Simulation summary

Q: What does RPBE on rescaled r2SCAN geometries give for interstitial N diffusion in hexagonal Ta2AlC (P63/mmc) (remark: not checked against measurements)?
A: The migration barrier for diffusion within the (001) plane (without zero-point energy) is 2.51 eV and the migration barrier for diffusion within the (001) plane (with zero-point energy from r2SCAN) is 2.48 eV.